DFT results

Calculations on tetragonal CoNi₂Al₃ [P4/mmm] with r²SCAN yield a volume per atom of 11.6 A^3/atom.
With PET-OMat-S+D3(BJ) (machine-learned potential), we obtain for BeZn7S5Se3 [P3m1] a volume per atom of 19.9 A^3/atom.
Calculations on CuGa3P2Se2 [P-4m2] with HSE06 yield a volume per atom of 21.3 A^3/atom.
With r²SCAN, we obtain for hexagonal MoVN₂ [P6̄] a volume per atom of 9.3 A^3/atom.
Calculations on tetragonal InAlP₂ [I4̄2d] with HSE06 yield a volume per atom of 22.9 A^3/atom.
With PBEsol, we obtain for hexagonal FeCo₄Mn [P6/mmm] (remark: doubtful) a volume per atom of 10.6 A^3/atom.
With r²SCAN, we obtain for hexagonal LiS [P6̄m2] a volume per atom of 16.8 A^3/atom.
With GFN1-xTB (tight binding), we obtain for tetragonal GaAl₄As₄Sb [I4̄m2] a volume per atom of 22.9 A^3/atom.
With MACE-MPA-0 (machine-learned potential), we obtain for tetragonal ZnHg₃S₄ [I4̄2m] a volume per atom of 25.1 A^3/atom.
With HSE06, we obtain for tetragonal VMnIn [I4mm] a volume per atom of 14.5 A^3/atom.
With PET-OMat-S (machine-learned potential), we obtain for orthorhombic MgCd₃Te₄ [Pmm2] a volume per atom of 35.9 A^3/atom.
With r²SCAN, we obtain for hexagonal MgHf₂B₆ [P6/mmm] a volume per atom of 9.8 A^3/atom.